DFT results

When Sr2AgAuCu2Si4 [C222, orthorhombic] is calculated with rev-vdW-DF2, the average DOS within approximately ±0.2 eV of the Fermi level is 0.311 states/eV per atom. We ran rSCAN on CdRhPdZn [F-43m, cubic] and found that its volume per atom is 15.2 Å³/atom. When Ti3S3Se2Te [R3, rhombohedral] is calculated with HISS (remark: doubtful), the calculated E_gap is 0.21 eV. When GdPd2In [Fm-3m] (+2% biaxial strain in the (001) plane, other dimensions held) is calculated with DFT (PBEsol), the magnetic moment per atom is 1.79 μB per atom. We ran hybrid DFT (HSE06) on Ti3Fe2Zn [P4/mmm] and found that its formation energy per atom is -0.03 eV atom⁻¹. When D0c Pt3Al is calculated with r2SCAN+SOC, the volume per atom is 14.7 Å³/atom. We ran rev-vdW-DF2 on GaAlO2 [R-3m] and found that its average DOS within approximately ±0.2 eV of the Fermi level is 0.042 states/eV per atom. We ran WC on half-Heusler NbIrGe (under uniaxial strain of +3% in the [111] direction, other dimensions fixed) and found that its calculated E_gap is 0.53 eV. We ran SG4 on HfZrSnS6 [R3, rhombohedral] (P = 1 GPa) and found that its calculated E_gap is 0.35 eV. We ran DFT (r2SCAN) on TaAu [Cmme] and found that its average DOS within approximately ±0.2 eV of the Fermi level is 0.684 states/eV per atom, its mean magnitude of the group velocity on the Fermi surface is 5.111 10⁵ m/s, its orientationally averaged unscreened plasma frequency is 6.516 eV and its ρ0λ averaged over transport directions is 8.261 10⁻¹⁶ Ω m². When Ti7Ge [Pm-3, cubic] is calculated with DFT (r2SCAN), the calculated density is 5.071 g/cc, the nearest-neighbor distance averaged over all atoms is 2.615 angstrom, the length of lattice vector a is 5.111 angstrom and the average distance from the Ti site to its first coordination shell is 2.955 angstrom. We ran r2SCAN+D3(BJ)-ATM on Li2LaInO4 [I-42m, tetragonal] (remark: doubtful) and found that its hole effective mass (harmonic mean over directions) is 3.154 m_e.